DFT results

r2SCAN+rVV10 gives FE PbZr0.5Ti0.5O3 (tetragonal, P4mm, (001) orientation) between the Rh-terminated faces of two RhAl(001) electrodes shorted together (16 cation planes thick, ending in (Zr,Ti)O2 below and PbO above, ordered alloy, CsCl-type RhAl strained to fit the film, abrupt single-domain model, polarized away from the top interface, planes counted from the interface that the polarization points away from) (remark: not checked against measurements; the electrode is strained by up to 5.2%) an out-of-plane polar cation–anion displacement in cation layer 7 of 0.39 Å, an out-of-plane polar cation–anion displacement in cation layer 8 of 0.30 Å, an out-of-plane polar cation–anion displacement in cation layer 9 of 0.39 Å, an out-of-plane polar cation–anion displacement in cation layer 10 of 0.30 Å, an out-of-plane polar cation–anion displacement in cation layer 11 of 0.39 Å and an out-of-plane polar cation–anion displacement in cation layer 12 of 0.30 Å.